DFT results

We ran r2SCAN+SOC on electrons in the conduction band of Tl2TiO3 [Pnma, orthorhombic] and found that its maximum PF/τ at room temperature with a Seebeck coefficient of at least 100 μV/K in magnitude is 3.0 ×10¹⁰ W/(m K² s) and its maximum PF/τ at 600 K with a Seebeck coefficient of at least 100 μV/K in magnitude is 17 ×10¹⁰ W/(m K² s).